With DFT-r2SCAN, we obtain for In₃GaAlSb₅ (space group Imm2) a conduction-band effective mass of 0.03 m_e.